Calculated properties

* amorphous In-Ga oxide (In:Ga = 2:1), O atom (of a hydroxyl; neighbours In at 2.13 Å (which has 6 O), In at 2.29 Å (6 O), In at 2.31 Å (5 O); H at 0.989 Å; 0.99 Å from the defect) at interstitial H (charge +1; as a hydroxyl; nearest metals In at 2.3 Å, In at 2.6 Å, In at 2.7 Å, In at 2.7 Å and Ga at 3.0 Å): r2SCAN with a full core hole (remark: such values missed their lab check; a learned potential made the glass) oxygen K-edge absorption threshold shift ΔE relative to the same atom in the absence of the defect 1.49 eV, centre-of-gravity shift of the O K-edge absorption spectrum with respect to the same atom in the defect-free cell 0.82 eV
* In-Ga-Zn oxide (amorphous, 2:2:1 metal atomic ratio), O atom (of a hydroxyl; neighbours Zn at 2.08 Å (which has 4 O), Zn at 2.08 Å (5 O), In at 2.18 Å (5 O); H at 0.988 Å; 0.99 Å from the defect) at interstitial H (charge +1; as a hydroxyl; nearest metals Zn at 2.5 Å, Zn at 2.6 Å, Ga at 2.7 Å, In at 2.7 Å and In at 2.9 Å): r2SCAN with a full core hole (remark: such values missed their lab check; a learned potential made the glass) oxygen K-edge absorption threshold shift ΔE relative to the same atom in the absence of the defect 2.50 eV, centre-of-gravity shift of the O K-edge absorption spectrum with respect to the same atom in the defect-free cell 0.95 eV
* a-GaZnO (Ga:Zn = 1:2), O atom (neighbours Ga at 1.93 Å (which has 4 O), Zn at 1.95 Å (4 O), Zn at 2.00 Å (4 O), Zn at 2.11 Å (5 O); 1.43 Å from the defect) at an O vacancy (charge +2; the missing O was bonded to 1 Ga and 3 Zn; nearest metals Ga at 1.8 Å, Zn at 2.2 Å, Zn at 2.3 Å, Zn at 2.3 Å and Zn at 3.1 Å): r2SCAN with half a core hole (remark: such values missed their lab check; a learned potential made the glass) oxygen K-edge absorption threshold shift ΔE relative to the same atom in the absence of the defect 0.19 eV, centre-of-gravity shift of the O K-edge absorption spectrum with respect to the same atom in the defect-free cell -0.25 eV
* a-InGaO (In:Ga = 1:5), O atom (of a hydroxyl; neighbours Ga at 1.88 Å (which has 4 O), Ga at 1.89 Å (5 O); H at 1.043 Å; 1.04 Å from the defect) at interstitial H (charge +1; as a hydroxyl; nearest metals Ga at 2.3 Å, Ga at 2.6 Å, Ga at 2.8 Å, Ga at 2.8 Å and Ga at 2.8 Å): r2SCAN with half a core hole (remark: such values missed their lab check; a learned potential made the glass) oxygen K-edge absorption threshold shift ΔE relative to the same atom in the absence of the defect 2.11 eV, centre-of-gravity shift of the O K-edge absorption spectrum with respect to the same atom in the defect-free cell 1.51 eV